Formula & Space group & System & Theory & Remark & Result \\
\hline
In₂GaAlTe₄ & C2, monoclinic & - & DFT-PBEsol & without LO-TO splitting & highest Γ-point phonon frequency 312 cm⁻¹ \\
In₃Ga₅P₂As₆ & R3m, rhombohedral & at 2 GPa & r2SCANh+SOC & - & calculated energy gap 0.84 eV \\